Compound & Space group & Theory & net magnetic moment μ [μ_B/atom] \\
\hline
MgGeP2 & No. 122 & HSE06+D3 & 0.00 \\